Q: What does PBEsol give for FeCu2 (space group Fm-3m)?
A: The magnetization M is 0.97 μ_B/atom.

Q: What does r²SCAN give for HfZrSi2O8 (space group Amm2) (remark: doubtful: it includes the strain energy of another functional's geometry)?
A: The E_form is -2.90 eV per atom.